Calculated properties

formula  symmetry  case  theory  remark  result  experimental value
Sr2Mg4SnGe3  P-4m2, tetragonal  V_Ge^{0} (5-fold site), 30 atoms/cell  BEEF-vdW  -  density of states within about 0.4 eV of the Fermi level 0.241 states/eV per atom  -
La2SbTe3  P4/nmm, tetragonal  (100)-oriented surface, d_slab = 6.6 Å  r2SCAN meta-GGA  -  work function 4.2 eV  -
Rh5Pt  P-62m, hexagonal  Rh_Pt^{0}, 36-site supercell, μ_Rh at the Rh-rich limit  r2SCAN+rVV10  doubtful: it includes the strain energy of another functional's geometry  defect formation energy 0.3 eV  -
LaRh2GaGe  I4mm  neutral Ga-on-Ge antisite, 25-atom cell  r2SCAN meta-GGA  -  density of states within about 0.4 eV of the Fermi level 0.472 states/eV per atom  -
CdZnO2  Cm, monoclinic  V_Zn^{0} (site 3 of 4), 32 atoms/cell  GGA-PBEsol  doubtful: the moment doesn't fit the electron count, so bands are partly filled on this k-mesh  net spin moment of the cell 1.728 μB; largest spin moment on one atom 0.306 μB  -
Ti3Ru4Al  Fmmm, orthorhombic  -  PBEsol+DMFT  -  calculated band gap 0.0 eV  -
MnGa2Se4  I-4  Cr substituting for Mn, 1 in 5  vdW-DF-cx  doubtful: it includes the strain energy of another functional's geometry  substitution energy 0.9 eV  -
ZrSnO4  I-4m2  (100) surface, 4.0 Å film  DFT-LDA  -  ionization energy 7.9 eV  -
ZnTa2O6  P42/mnm  -  mBJ  -  calculated widest gap near the Fermi level 4.304 eV; calculated gap between filled and empty levels 4.304 eV  ZnTa2O6 (Pbcn): band gap = 4.36 eV
Ti2CoZn  P4/mmm, tetragonal  -  r2SCAN meta-GGA  -  lattice constant a 3.013 Å; lattice constant c 6.177 Å  -
SrO3  Aea2, orthorhombic  -  r2SCAN meta-GGA  -  hole mass (harmonic mean over directions) 2.106 m_e; shear modulus (Hill average) 19.51 GPa; Young's modulus (Hill average) 53.30 GPa; Poisson's ratio (Hill average) 0.365; longitudinal speed of sound in a polycrystal 4.838 km/s; transverse speed of sound in a polycrystal 2.227 km/s  -
rutile SnO2  P4_2/mnm, tetragonal  Cu_Sn, substitution level 1/8  r2SCAN meta-GGA  doubtful: the moment doesn't fit the electron count, so bands are partly filled on this k-mesh  net spin moment of the cell 0.500 μB; largest spin moment on one atom 0.236 μB  -